DFT results

Crystal  Symmetry  Theory  Remark  Mixing energy relative to BaAl₂S₄ and PbAl₂S₄ in the P4/nbm structure [meV/atom]
barium lead aluminum sulfide (BaPbAl₄S₈)  #89  r²SCAN0  doubtful: it includes the strain energy of another functional's geometry  4.782